First-principles data

Formula	Symmetry	System	Theory	Remark	Result	experiment
Fe7Ir	Im-3m	-	PBEsol+DMFT at 600 K with a fixed double counting, paramagnetic	-	DMFT gap in the paramagnetic phase 0.0 eV; largest single-axis instantaneous local moment from dynamical mean-field theory 2.59 μ_B; largest PM-state long-lived site magnetic moment along one axis calculated with DMFT 2.24 μ_B	-
Sc2GeSb	R-3m	-	r2SCAN	-	net magnetization 0.00 μB per atom	-
Si2(CN2)N2	Aea2	-	derived from AFQMC on cohesion (with the RPA's size correction)	-	electron correlation contribution to the cohesive energy 2.22 eV/atom	-
tetragonal SrHfO3	I4/mcm	-	r2SCAN	-	mass density 7.63 g/cm³; decomposition energy (negative if stable) 7 meV/atom; atomization energy per atom 6.98 eV/atom	SrHfO3 (perovskite): density = 7.74 g/cm³ (from unit-cell volume)
NaV4O8	Cm	-	the RPA on the spins' coupling (on r2SCAN+U's orbitals)	too small to rank the orders	FM stabilisation energy in the random-phase approximation (RPA) 2 meV per magnetic atom	-
HoCrO4	I41/amd	-	r2SCAN+U	-	mass density 6.00 g/cm³; decomposition energy (negative if stable) -6 meV/atom	-
Li2ThN2	P-3m1	-	r2SCAN	-	mass density 7.00 g/cm³; decomposition energy (negative if stable) -114 meV/atom; atomization energy per atom 4.95 eV/atom	Li2ThN2 (P-3): density = 6.98 g/cm³ (X-ray density)
double perovskite Ba2ScNbO6	-	-	r2SCAN	-	B0 160 GPa	-
Fe2Si	P-3m1	-	r2SCAN	-	mass density 7.35 g/cm³; decomposition energy (negative if stable) 28 meV/atom; atomization energy per atom 4.87 eV/atom; Fermi-level density of states 0.27 per eV per atom	Fe2Si (phase not stated): density = 7 g/cm³
InTi4N3	P6_3/mmc	-	r2SCAN+DMFT at 600 K with a fixed double counting, paramagnetic	-	DMFT gap in the paramagnetic phase 0.0 eV; DMFT mass enhancement 1.18; DMFT Sommerfeld coefficient Cel/T per formula unit 4.7 mJ/(mol K²); largest single-axis instantaneous local moment from dynamical mean-field theory 1.53 μ_B; largest PM-state long-lived site magnetic moment along one axis calculated with DMFT 0.07 μ_B	-
Ba2Sc2O5	Ima2	-	r2SCAN+rVV10	-	volume 16.1 Å³/atom	-
CuCrO2	R-3m	-	r2SCAN+U+rVV10	-	net magnetization 0.00 μB per atom	-
Sc3Ag4Al4	Immm	-	r2SCAN	-	shear modulus 54 GPa; Young's modulus of elasticity 136 GPa	-
LaRh3PtB	P6/mmm	-	r2SCAN	-	shear modulus 68 GPa; Young's modulus of elasticity 182 GPa	-
Sr2PdO3	Immm	start: r²SCAN	GW (G₀W₀@r2SCAN)	-	calculated energy gap 2.17 eV	-
wurtz-stannite Li2CdGeO4	-	-	r2SCAN	-	mass density 4.70 g/cm³; decomposition energy (negative if stable) -23 meV/atom; atomization energy per atom 4.37 eV/atom	-